First-principles data

At the HSE06-D3(BJ)//r2SCAN+rVV10 level, MoO2Cl2 adsorbed on a full inhibitor layer of HCOOH (bound by HCOOH + OH* → CHO2* + H2O; 4.5 per nm²) on amorphous Al2O3 with 7.2 OH per nm² (1.11 nm² cell) (remark: not checked against measurements; one patch of a glass that a learned potential made; the slab has a lower form) shows a molecular ΔE_ads (negative for binding) of -1.10 eV.

At the optB88-vdW//PBE0-D3(BJ) level, the gas-phase reaction Al(N(CH3)2)2Cp → AlCp + CH3N(CH3)N(CH3)CH3 (remark: not checked against measurements) shows a ΔrH(298 K) of 249.2 kJ mol⁻¹.

At the r2SCAN-D4//ωB97X-D3(BJ) level, gaseous CoOI (name: iodooxocobalt) (remark: not checked against measurements; includes a large, rough spin-orbit shift) shows a vertical IP of 9.64 eV.

At the harmonic transition-state theory on optB88-vdW//rev-vdW-DF2 level, the reaction AlH3I* + Cu* → AlH2I* + CuH* on Cu(111) (remark: the same calculation in rev-vdW-DF2 missed its lab check on barriers; a bond is so stretched that an adsorbate may be little more than its pieces) shows a log10 of the forward rate coefficient in s⁻¹ per surface site at 200 °C, for unit coverages of the reactants of 11.5, a log10 of the forward rate coefficient in s⁻¹ per surface site at 300 °C, for unit coverages of the reactants of 11.8 and a log10 of the forward rate coefficient in s⁻¹ per surface site at 400 °C, for unit coverages of the reactants of 12.0.

At the ωB97M(2)//PBE0-D3(BJ) level, the gas-phase reaction Al(acac)I2 → Al(CH3C(O)CHC(CH2)O)I + HI (acac: acetylacetonate) (remark: not checked against measurements) shows a ΔrH(298 K) of 277.3 kJ mol⁻¹.

At the DD-PBE0 on HSE06 geometries level, a tungsten–vacancy defect pair (W_{In}–V_{In}) in InGaZnO4 (IGZO) [P2/m] (Ga and Zn ordered in rows, charge +1, spin 1/2, on the In site with 6 O at a mean 2.19 Å and the In site with 6 O at a mean 2.19 Å, about C1 symmetry, nucleus: In with 6 O at 2.12 to 2.25 Å, 2.22 Å from the atom with the most spin) (remark: the isotropic part lacks core polarization) shows a Fermi contact hyperfine parameter a of ¹¹⁵In of -82.9 MHz and a ¹¹⁵In anisotropic HF coupling A_aniso (A∥ = A_iso + 2A_aniso) of -2.19 MHz.

According to r²SCAN, an O atom (bonded to 1 In and 3 Zn; 3.61 Å from the defect) at interstitial H (charge +1; as a hydroxyl; nearest metals Zn at 2.3 Å, Zn at 2.4 Å, Zn at 2.5 Å, Zn at 2.6 Å and In at 2.7 Å) in amorphous indium gallium zinc oxide with an atomic ratio of In:Ga:Zn = 1:1:4 (remark: such values missed their lab check; a learned potential made the glass) has a C_Q (e²qQ/h) of ¹⁷O of -1.93 MHz and an EFG asymmetry parameter η of 0.66.

According to harmonic transition-state theory on r2SCAN+rVV10//rev-vdW-DF2, the reaction RhCl2* + H* → RhCl* + HCl* on Rh(111) (remark: the same calculation in rev-vdW-DF2 missed its lab check on barriers; only an estimate, as no saddle converged; the slab's lower magnetic state isn't used) has a log10 of the forward rate coefficient in s⁻¹ per surface site at 200 °C, for unit coverages of the reactants of -7.0, a log10 of the forward rate coefficient in s⁻¹ per surface site at 300 °C, for unit coverages of the reactants of -3.2, a log10 of the forward rate coefficient in s⁻¹ per surface site at 400 °C, for unit coverages of the reactants of -0.6 and a log10 of the site-normalized backward rate constant in s⁻¹ at unit coverages, 300 °C of 11.6.

At the RPBE level, paired Ni and Si vacancies in NiSi (nickel monosilicide) [Pnma] (remark: the same calculation in r2SCAN missed its lab check on diffusion in compounds; a lower path may exist) shows a migration energy Em (∥ c) of 0.91 eV and an activation enthalpy for diffusion parallel to c, ΔHf + ΔHm, at stoichiometry and 300 °C of 3.09 eV.

At the r2SCAN ΔSCF on HSE06 geometries level, an O atom (bonded to 2 Al at 1.75 to 1.77 Å and 1 Ga at 2.17 Å; 4.9 Å from the defect's centre; 1.8 Å into the amorphous Al2O3 from the interface) at an O vacancy (charge 0; 2.8 Å into the amorphous In3GaZn2O8 from the interface) in a stack of amorphous Al2O3 on amorphous In3GaZn2O8 (remark: atoms' shifts narrowly missed their lab check; one small model of the interface; includes a wider rearrangement of the stack) shows a defect-induced shift in the O 1s binding energy of the same atom of 1.06 eV.

At the GGA-PBEsol level, rocksalt Ga0.75Sc0.25N with O on 6.25% of the anion sites and compensating vacancies on 2.08% of the cation sites (0 GPa, Ga35Sc12N45O3 quasirandom supercell, single configuration) (remark: the same calculation in r2SCAN+rVV10 missed its lab check) shows a relative energy (wurtzite phase = 0) of 402.3 meV per formula unit.

According to PBEsol (partly with r2SCAN force constants) + T-matrix and Boltzmann transport, a ruthenium atom occupying a gallium lattice site (Ru_{Ga}) in zinc-blende gallium arsenide ([defect] = 1×10²⁰ cm⁻³, q = +1, ignoring scattering from mobile carriers) (remark: the same calculation in r2SCAN missed its lab check on dopants that give free carriers; the defect's scattering is probably a little low; from a small supercell, whose images affect the defect strongly) has a reduction in lattice thermal conductivity at room temperature of 18 % and a 1/κ_defective − 1/κ_pristine at room temperature of 6.2 m K/kW.

According to PBE0-D3(BJ)/SMD//B3LYP-D4, the aqueous cleavage of the Si-C bond of Si(OH)3-CH3 (a cluster model of a low-k organosilicate) by H3PO4 (3 further explicit waters, etchant at 1 mol/L, an alternative to the lowest path found, direct path with no adduct) (remark: this method missed its lab check) has a largest free energy barrier at 25 °C measured from the reactants or any preceding minimum of 176.8 kJ mol⁻¹.

At the r2SCAN+rVV10 level, a C atom (bonded to H, 2 C and Mo, and to Mo of the surface; C-C 1.43 to 1.48 Å, C-Mo 2.24 Å, C-surface Mo 2.32 Å) of intact adsorbed Mo(C6H6)2 on pristine Mo(110) (coverage = 0.89/nm2) (remark: partly dissociated, with a bond stretched by over 18%; at best metastable, as a reacted form is lower) shows a C-H bond distance of 1.16 Å and a vertical offset Δz from the highest non-H atom of the pre-adsorption surface of 2.3 Å.

At the r2SCAN-D4//ωB97X-D3(BJ) level, the gas-phase dissociative ionization e⁻ + Rh(CO)3 → Rh(CO)2 + CO⁺ + 2 e⁻ (remark: not checked against measurements) shows a thermochemical reaction threshold ΔE(0 K) of 15.43 eV.

According to r2SCAN+rVV10, a C atom (in C10H29N4Ta; bonded to 3 H and C; one of 3 alike) of reacted Ta(NtBu)(NMe2)3 (turned into C10H29N4Ta (with H2 from the slab, on O)) on α-cristobalite SiO2(101) surface with 4.9 single silanol groups per nm² (coverage = 0.61/nm2) (remark: other products may be lower) has a C-H bond distance of 1.09 Å, a C–C bond length of 1.53 Å and a vertical offset Δz from the highest non-H atom of the pre-adsorption surface of 3.0 Å.

At the harmonic transition-state theory on rev-vdW-DF2 level, the reaction CH2N(a) → CH2(a) + N(a) on PtSi(011), Si termination, b < a < c axis convention (remark: this method missed its lab check on barriers; the surface itself rearranges; a lower minimum than the products' lies just after the saddle; a much lower path may exist) shows a log10 of the site-normalized backward rate constant in s⁻¹ at unit coverages, 300 °C of 3.4.

At the r2SCAN+rVV10 level, one H2 molecule in amorphous SiOCN network in which 11% of the atoms are hydrogen (simulation cell Si40O40N18C10H14) (in the transition state at the diffusion bottleneck of one model cell, within a ring of 9 silicon, 6 nitrogen and 3 oxygen atoms, centred 1.67 Å from the nearest atom of the undistorted glass, with a closest contact of 1.83 Å between H and H) (remark: the glass is a bond-switching model) shows a harmonic vibrational frequency of the guest's highest mode with the glass atoms frozen of 4290 cm⁻¹, a 2nd highest harmonic frequency of the guest (host atoms fixed) of 660 cm⁻¹, a harmonic wavenumber ν̃ of the 3rd highest guest mode in a rigid glass matrix of 630 cm⁻¹, a 4th highest harmonic frequency of the guest (host atoms fixed) of 500 cm⁻¹ and a 5th highest harmonic frequency of the guest (host atoms fixed) of 430 cm⁻¹.

At the HSE06-D3(BJ)//r2SCAN+rVV10 with a ωB97M-V cluster correction level, the etch step (*Si)2(*SiBr)SiBr + H(g) → Si-H-Si, with the radical bridging the two atoms whose bond has parted (H• breaking the Si-Si back bond) on Si(100)-(2×1) surface with every surface dimer terminated by one Br per atom (lateral cell area of 1.18 nm²) (remark: not checked against measurements) shows an adsorption energy E_ads prior to reaction, with negative values for exothermic adsorption of 0.01 eV and an E(product) − E(separated reactants) of -0.59 eV.

According to DFT-LDA, polar o-ZrO2 with 3.12% of the cations replaced by Zn and 1.56% of the O sites left vacant as compensation ((111) layer strained biaxially by 0%, random alloy modelled by a single Zr31ZnO63 SQS, no domain walls, long axis as 1 and polarization direction as 3, fluorite taken as the nonpolar reference) (remark: not checked against measurements) has an elastic modulus C44 of 79 GPa, an elastic modulus C55 of 82 GPa and an elastic modulus C66 of 116 GPa.

At the r2SCAN+rVV10 level, one Ga atom on a defect-free, freestanding hexagonal SiO2 bilayer (transition-state structure for through-plane migration across the sheet) shows an energy penalty for distorting the sheet of 0.13 eV.

At the r2SCAN+rVV10 with HSE06 band edges level, a boron atom occupying a sulfur lattice site (B_{S}) in tungstenite (tungsten disulfide) [P6_3/mmc] shows a most positive thermodynamically stable charge state of 0.00 e and a lowest stable charge state q of -1 e.

At the harmonic transition-state theory on r2SCAN+rVV10//rev-vdW-DF2 level, dissociation of adsorbed SiH2F into adsorbed SiH2 and an adsorbed F atom on Si-terminated MnP-type RhSi(011) (axes b < a < c) (remark: the same calculation in rev-vdW-DF2 missed its lab check on barriers) shows a base-10 logarithm of the forward reaction rate constant in s⁻¹ at 200 °C of 10.1, a base-10 logarithm of the forward reaction rate constant in s⁻¹ at 300 °C of 10.6, a base-10 logarithm of the forward reaction rate constant in s⁻¹ at 400 °C of 10.9 and a log10 of the site-normalized backward rate constant in s⁻¹ at unit coverages, 300 °C of 8.4.

According to optB88-vdW//r2SCAN+rVV10, the reaction MoCp2H2 → MoH(C5H5)2* + H* (MoCp2H2 = bis(cyclopentadienyl)dihydridomolybdenum) on bare Pt(111) surface (lateral cell area: 1.07 nm²) (remark: not checked against measurements; its electronic state is in doubt) has an energy of the adsorbed products relative to the separated reactants of -2.09 eV.